Q: What does GGA-PBE give for trigonal YLuO₃ (space group P3m1, no. 156) (+1% (112̄0) biaxial strain)?
A: The lattice constant a is 3.636 Å, the lattice constant c is 5.892 Å, the density is 7.751 g/cm³, the mean distance to the nearest neighbour is 2.247 Å, the shortest distance from O to its first shell of neighbours is 2.153 Å and the longest distance from O to its first shell of neighbours is 2.623 Å.

As measured, unstrained PbTiO3 (P4mm) has a density of 7.9 g/cm³ (single crystal). As measured, unstrained PbTiO3 (tetragonal perovskite, P4mm) has a = 3.902, c = 4.156 Å (single crystal, 298 K, neutron diffraction).
Task: estimate the LDA result for tetragonal PbTiO₃ (space group P4mm, no. 99) (+1.2% (001) biaxial strain).
Answer: lattice constant a 3.911 Å, lattice constant c 3.960 Å, density 8.307 g/cm³, mean distance to the nearest neighbour 2.013 Å, shortest distance from O to its first shell of neighbours 1.800 Å and longest distance from O to its first shell of neighbours 1.970 Å